First-principles data

Q: What does DFT-PBEsol give for a N atom occupying an O lattice site in cubic Gd2O3 (1 in 24) (remark: doubtful)?
A: The a-axis lattice constant is 10.73 Å, the mean dopant–neighbour distance over the 4 closest atoms is 2.320 Å and the atomic volume change ΔΩ/Ω_0 is 0.131 %.